First-principles data

TiCuZn7Al7P8S8 [R3m] by r²SCANh → density 3.28 g/cm³, energy above competing phases 62 meV/atom
CuGePS [Pca2₁, no. 29] by DFT (r2SCAN) → density 4.42 g/cm³, energy above competing phases 7 meV/atom, cohesive energy 3.81 eV/atom
NbTe₂Se₂ [C2/c, no. 15] by r²SCAN+rVV10 → density 5.98 g/cm³, energy above competing phases 117 meV/atom, cohesive energy 3.90 eV/atom, states at Fermi level 0.28 per eV per atom
Zr₂CuN₂S₂ [R3m, no. 160] by DFT (r2SCAN) → density 5.15 g/cm³, energy above competing phases 102 meV/atom, cohesive energy 5.79 eV/atom, states at Fermi level 0.40 per eV per atom
Ti₈Rb₃N₁₂ [P3̄m1, no. 164] by DFT (r2SCAN) → density 4.48 g/cm³, energy above competing phases 50 meV/atom, cohesive energy 5.60 eV/atom, states at Fermi level 0.29 per eV per atom
Pt₁₁Ni₁₃ [P3̄m1, no. 164] by DFT (r2SCAN) → density 15.28 g/cm³, energy above competing phases 34 meV/atom, cohesive energy 5.21 eV/atom, states at Fermi level 0.65 per eV per atom
Th₃CeO₈ [Pm3̄m, no. 221] by DFT (r2SCAN) → density 9.30 g/cm³, energy above competing phases 6 meV/atom, cohesive energy 7.78 eV/atom
Cu2WO4 [C2/c] by DFT (r2SCAN) → density 7.08 g/cm³, cohesive energy 5.39 eV/atom
SmLiSi [P6̄2m, no. 189] by vdW-DF-cx → density 4.95 g/cm³, energy above competing phases -15 meV/atom, states at Fermi level 0.07 per eV per atom
AuCu₁₆La₇O₃₂ [P1, no. 1] by r²SCAN+U → density 6.71 g/cm³, energy above competing phases 42 meV/atom
Ca16SmCu31O64 [P-1] by DFT (r2SCAN) → density 5.07 g/cm³, energy above competing phases 20 meV/atom
Cs3P7 [P41] by DFT (r2SCAN) → density 2.89 g/cm³, energy above competing phases -45 meV/atom, cohesive energy 3.13 eV/atom